DFT results

[r2SCAN with HSE06 band edges] Y₄Ti₃GeO₁₄ [R3̄m, no. 166], vanadium replacing Ti, under the most favorable growth conditions for the defect: formation energy E_f of the defect with charge +1 for a Fermi level at the top of the valence band = -1.93 eV, formation energy E_f of the defect with charge 0 for a Fermi level at the top of the valence band = 0.43 eV, formation energy E_f of the defect with charge -1 for a Fermi level at the top of the valence band = 3.57 eV
[r²SCAN] Y₃ScIn₁₂ [P4/mmm, no. 123], (001) facet, terminated by 2 In over YIn, 2 In, YIn, 2 In and YIn: work function Φ = 4.16 eV
[r2SCAN+rVV10] Sc5Sb4Te [I4/m], (110) surface, ending in half a plane of ScTe over ScSb: mean in-plane tensile surface stress = 1.0 N/m
[r2SCAN+U] 2H-AgFeO₂ [P6₃/mmc, no. 194], (101̄1) facet, terminated by half a plane of Fe over O, from the bulk band edges: valence band maximum below the vacuum level = 4.84 eV
[r2SCAN+rVV10 with HSE06 band edges] C7H6Cl2N4 [P21/c], H vacancy, site 4e at 0.23 0.15 0.2 (remark: further charges may be stable): number of unpaired electrons per defect of charge 0 = 1
[r²SCAN] A15 Mo3Al [Pm-3n], (111) surface, ending in half a plane of Al over 3 Mo: displacement of surface aluminum atoms away from the middle of the slab = -0.10 angstrom
[PBE0] rhombohedral perovskite LaAlO₃, Hᵢ-Va_{Al} associate (remark: the host may rearrange around v_Al–H_i(+2); the host may rearrange around v_Al(+1)): E_bind (> 0 is attractive) for (Va_{Al}–Hᵢ)•• from Va_{Al}• + Hᵢ• = 1.80 eV
[r2SCAN+rVV10] GeAsTe3 [P-31m], (10-13) surface, ending in Te over Te, half a plane of Ge, Te, As, Te and Te: displacement of surface tellurium atoms away from the middle of the slab = -0.07 angstrom